DFT results

Calculations on an In atom (bonded to 5 O and 1 H; to 5 O without the defect; 1.99 Å from the defect) at an O vacancy holding two H (charge 0; as two H on metals; the missing O was bonded to 1 In and 2 Ga; nearest metals Ga at 2.0 Å, In at 2.0 Å, Ga at 2.4 Å, Ga at 3.0 Å and Ga at 3.2 Å) in a-In-Ga-O (cation ratio In:Ga = 1:5) with HSE06 on r²SCAN geometries (remark: such values missed their lab check, which had only other elements; a learned potential made the glass) yield a quadrupole coupling constant C_Q of ¹¹⁵In of 192 MHz.
With LDA, we obtain for polar orthorhombic (Pca21) HfO2 with Al on 6.25% of the cation sites and H on 3.12% of the anion sites (stress-free, one quasi-random Hf30Al2O62H2 cell) a mean static relative permittivity at constant strain of 21.4, an ε$_{aa}$(0) at fixed strain, a being the long axis of 18.5, an ε$_b$ at fixed strain (static) of 23.5 and a clamped static relative permittivity along the polar axis c of 22.2.
With r²SCAN+rVV10, we obtain for initially bare m-ZrO$_2$(-111) after adsorption of 3.0 HCl/nm² (1.33 nm² cell) (remark: a rebuilt layer, which a real surface needn't reach) a surface-modification-induced change in vacuum level relative to the electrostatic potential at the slab center of 0.36 eV.
With r²SCAN, we obtain for wurtzite ZnO co-doped with Na (4.17% of cation sites) and Al (4.17% of cation sites) (stress-free, one quasi-random Zn44Na2Al2O48 cell, uniform polarization reversal through the layered hexagonal structure) (remark: not checked against measurements) a ferroelectric switching energy barrier of 107.3 meV per formula unit, an energy of the switched state referenced to the as-built state, dopants staying on the same sites of 1.4 meV per formula unit and a P$_s$ along c (ΔP/2) of 84.6 μC cm⁻².
With RPBE on r²SCAN geometries, we obtain for Sn on W's site in amorphous Ni55W45 (mean over sites) (remark: not checked against measurements; a learned potential made the glass; only 1 site gave a value; sites were chosen for an easy hop of the host's atom) a solute–vacancy binding energy for an adjacent W vacancy (positive = attraction) of 0.62 eV and a ΔE‡ for the hop into a neighboring W vacancy of 0.16 eV.
Calculations on the gas-phase reaction MoH2Cp2 + SiF(OSiH3)3 → MoH2CpF + Si(OSiH3)3(cyclo[CHCHCHCHCH]) (second reactant: a molecular model of a fluoride; surface modeled: silica) with r²SCAN-D4//ωB97X-D3(BJ) (remark: not checked against measurements; the saddle lies below the separated products) yield an activation enthalpy at 298 K relative to the separated reactants on the singlet surface of 180.9 kJ/mol.
Calculations on a gold dopant on a gallium site (AuGa) in CuAu-type In$_{0.5}$Ga$_{0.5}$As (In and Ga in alternate (001) planes (the real alloy is mostly random), charge 0, atom: Ga with 4 As at 2.43 to 2.49 Å, 4.3 Å from the defect) with PBEsol ΔSCF on r²SCAN geometries (remark: such values missed their lab check, which had only other elements; one k-point can split like atoms by about 0.3 eV; less sure, as charge may have moved towards the hole) yield a change in gallium 2p binding energy from its perfect-crystal value of -0.16 eV.
Calculations on one Ne atom in GeS$_2$ in non-crystalline form (at one cell's bottleneck, in a ring of 9 Ge and 8 S atoms, centred 2.4 Å from the nearest atom of the undisturbed glass, closest contact Ne to S 2.84 Å, at the transition state) with r²SCAN+rVV10 (remark: a learned potential made the glass; the top is approximate, as no saddle converged) yield a harmonic vibrational frequency of the guest's highest mode with the glass atoms frozen of 200 1/cm and a 2nd highest harmonic normal-mode frequency of the gas species with the glass network fixed of 80 1/cm.
Calculations on B on Al's site next to S on N's site in wurtzite AlN [P63mc] (charge 0, spin 1/2, about Cs symmetry) with HSE (remark: this charge is never the stable one) yield a net unpaired spin on all aluminum atoms combined of 0.27 electrons, a net unpaired spin on all boron atoms combined of 0.47 electrons, a net unpaired spin on all nitrogen atoms combined of 0.24 electrons and a net unpaired spin on all sulfur atoms combined of 0.01 electrons.
Calculations on In on C's site in Si2CN4 [Aea2] with HSE yield a minimum In–N interatomic distance in charge state +2 of 2.04 angstrom, a magnitude of the In displacement from its lattice site for defect charge +2 of 1.98 angstrom, a minimum In–N interatomic distance in charge state +1 of 1.94 angstrom, a magnitude of the In displacement from its lattice site for defect charge +1 of 1.55 angstrom, a minimum In–N interatomic distance in charge state 0 of 1.86 angstrom and a magnitude of the In displacement from its lattice site for defect charge 0 of 0.37 angstrom.
Calculations on a sulfur–germanium defect pair (SC–GeC) in diamond (carbon) (charge -1, spin 1/2, about Cs symmetry, nucleus: C with 4 C at 1.53 to 1.55 Å, 2.36 Å from the atom with the most spin, mean of 2 alike) with r²SCAN on HSE06 geometries (remark: in a test radical the isotropic part was over 25% off the all-electron value) yield a carbon-13 contact hyperfine coupling of 26.8 MHz and a dipolar ¹³C hyperfine coupling constant T (A∥ = a$_{iso}$ + 2T) of 1.21 MHz.
With r²SCAN+rVV10 on rescaled rev-vdW-DF2 geometries, we obtain for Si-terminated hexagonal MoSi$_2$(10-11) with one Mo atom 4.6 Å below the surface replaced by Ag (remark: the same calculation in rev-vdW-DF2 missed its lab check on pure metals) a formation energy of substitutional Ag on the Mo site (referenced to the elemental solids) of 3.72 eV.